Task: estimate the r2SCAN result for the Σ5 (001) twist grain boundary in rock-salt TiN.
Answer: radius of the largest interstitial hole, to the nearest nucleus 2.26 Å

Q: What does harmonic transition-state theory on rev-vdW-DF2 give for the reaction H$_2$O* + Cl* → HCl* + OH* on the Al/Co-terminated CoAl(110) surface (remark: this method missed its lab check on barriers)?
A: The log10 of the forward rate constant in s⁻¹ (200 °C, per site at unit coverages) is 2.9, the log10 of the forward rate constant in s⁻¹ (300 °C, per site at unit coverages) is 4.6, the log10 of the forward rate constant in s⁻¹ (400 °C, per site at unit coverages) is 5.8 and the log10 of the backward rate constant in s⁻¹ (300 °C, per site at unit coverages) is 11.0.